Simulation summary

[r²SCAN with independent particles and HSE06's gap, where absorption reaches 1 per μm] SrEu₂Cl₆ (space group P-3m1), gap: HSE06, wavelength: 589, thickness: 500: photon energy at which the absorption coefficient reaches 1 μm⁻¹ = 3.92 eV
[r²SCAN with independent particles and HSE06's gap, where absorption reaches 1 per μm] YBeScO₄ (space group Pnma), gap: HSE06, wavelength: 589, thickness: 500: photon energy at which the absorption coefficient reaches 1 μm⁻¹ = 6.37 eV
[r²SCAN with independent particles and G0W0's gap, where absorption reaches 1 per μm] In₄AsP₃ (space group I-42m), gap: G0W0, wavelength: 589, thickness: 500: photon energy at which the absorption coefficient reaches 1 μm⁻¹ = 1.14 eV
[r²SCAN+rVV10 with independent particles and HSE06's gap, where absorption reaches 1 per μm] cesium tin(IV) iodide (Cs₂SnI₆) (space group Fm-3m), gap: HSE06, wavelength: 589, thickness: 500: photon energy at which the absorption coefficient reaches 1 μm⁻¹ = 1.26 eV
[r²SCAN+rVV10 with independent particles and HSE06's gap, where absorption reaches 1 per μm] Cs₂PtP₂ (space group Cmcm), gap: HSE06, wavelength: 589, thickness: 500 (remark: by direct transitions alone, 0.48 eV above the indirect gap): photon energy at which the absorption coefficient reaches 1 μm⁻¹ = 1.98 eV
[r²SCAN with independent particles and HSE06's gap, where absorption reaches 1 per μm] KLiSi₂O₅ (space group P2₁), gap: HSE06, wavelength: 589, thickness: 500: photon energy at which the absorption coefficient reaches 1 μm⁻¹ = 6.89 eV
[r²SCAN+rVV10 with independent particles and HSE06's gap, where absorption reaches 1 per μm] AgBi₂O₂I₃ (space group P4/nmm), gap: HSE06, wavelength: 589, thickness: 500 (remark: 1.26 eV above the gap): photon energy at which the absorption coefficient reaches 1 μm⁻¹ = 2.64 eV
[r²SCAN with independent particles and HSE06's gap, where absorption reaches 1 per μm] Na₃Lu₅Au₂O₁₀ (space group R-3m), gap: HSE06, wavelength: 589, thickness: 500: photon energy at which the absorption coefficient reaches 1 μm⁻¹ = 3.70 eV